KNaLiAu3P2 [R3m]; SCAN0 (remark: doubtful); calculated bandgap 1.33 eV
Ir3Sn4, (10-11)-oriented film, thickness ≈ 7 Å, Si substituted for the outermost Sn; HSE06; calculated bandgap 0.00 eV
BaCaNi4Ge2 [P-6m2], (11-20) slab, 10.2 Å thick film; r²SCAN+rVV10; calculated bandgap 0.00 eV
GaB3N3P [P3m1], (11-20) slab, 4.3 Å thick film; HSE06; calculated bandgap 1.34 eV
CsNaCuP [P2_1/m]; evGW0@r²SCAN; calculated bandgap 1.15 eV
MnRh6Cd5 [Cmmm]; r2SCAN; calculated bandgap 0.00 eV
AgAuCuSn [P2_1/m]; HSE06; calculated bandgap 0.00 eV
CaSn2Te3 [P-3m1], (11-20) surface, 4.5 Å film; HSE06; calculated bandgap 2.36 eV
BaYCo4P4 [P4/mmm], (101) slab, 14.1 Å thick film; PBEsol; calculated bandgap 0.00 eV
Co5NiAl2 [Amm2]; PBEsol; calculated bandgap 0.00 eV
Y2Al [Pnma]; HSE06; calculated bandgap 0.00 eV
InAlSe2 [Cc]; HSE06; calculated bandgap 1.12 eV
Rh2Pt3 [I4/mmm]; r2SCAN; calculated bandgap 0.00 eV
VHf2Se6 [P-31m]; r²SCAN+rVV10; calculated bandgap 0.00 eV
LaAg2Al2 [P4/nmm]; PBEsol; calculated bandgap 0.00 eV
V8Ni7Rh [Imm2]; r2SCAN; calculated bandgap 0.00 eV
Sr2AgPdNi8 [P-6m2]; BEEF-vdW; calculated bandgap 0.00 eV
DyS [Fm-3m]; HSE06 (remark: not the ground state); calculated bandgap 0.00 eV
TiCoPtGa, (100)-oriented film, thickness ≈ 10 Å, Pb substituted for the outermost Ga; HISS; calculated bandgap 0.00 eV
Ag3Pd3InSb [Imm2]; r²SCAN+SOC; calculated bandgap 0.00 eV
MnPd4Cu4, (110)-oriented film, approximately 11 Å thick, indexed in the unit cell of the ordered structure; HSE06; calculated bandgap 0.00 eV
Mo3Al8 [C2/m], (100) surface, 13.5 Å film; LDA; calculated bandgap 0.00 eV
LuCoH3 [Cmcm], (100) surface, 7.1 Å film; HSEsol; calculated bandgap 0.75 eV
Mg3SnSe4 [I-42m]; HSE06; calculated bandgap 1.64 eV
Ru2NiCu5 [P3m1], (11-20) slab, 3.9 Å thick film; HSE06; calculated bandgap 0.00 eV
InSb2Se [P-1], (010) slab, 20.9 Å thick film; HSE06; calculated bandgap 1.24 eV
Si3Ge2Sn [I-4m2], (100) slab, 8.0 Å film with H-terminated surfaces; HSE06; calculated bandgap 1.34 eV
MgFe6Ge6 [P6/mmm], (10-11) slab, 7.5 Å thick film; PBEsol; calculated bandgap 0.00 eV
Ni2AgCuIn2 [P3m1], (11-20) slab, 6.5 Å thick film; TM; calculated bandgap 0.00 eV
Sc2AgGa2 [P4/mbm], (100) surface, 13.4 Å film; HSE06; calculated bandgap 0.00 eV
Ni3Sn2Sb [Cmcm], (100) slab, 11.8 Å thick film; HSE06; calculated bandgap 0.00 eV
TaSeTe [P3m1], 2D sheet, 1-layer slab; HSE06+D3(BJ); calculated bandgap 0.00 eV